DFT results

1. AlN(10-10) with coadsorbed NH2 and H, one on each first-layer Al and N atom, respectively, surface N atom (bonded to Al, and to Ti of the adsorbate; accepting an H bond from N; 0.1 Å below the adsorbate-free surface's top heavy atom) beside the adsorbed product of the step N-H* + TiCl4 → N-TiCl3* + HCl, surface coverage 1.08 nm⁻²: r2SCAN+rVV10 (remark: the product may have lower forms) N–Al bond length 1.79 Å, r(N_surf–Ti_ads) 1.70 Å, H···A contact length of the accepted hydrogen bond (D = N) 2.13 Å
2. A-type La2O3, Al-on-La substitution paired with a N-on-O substitution (Al(La)–N(O)), q = -1 e, O site (CN = 4), C1 symmetry, approximately Cs: PBEsol at r2SCAN's lattice N-Al bond distance at the defect site 1.872 Å, mean Al–O distance (defect Al to 3 O neighbours) 1.838 Å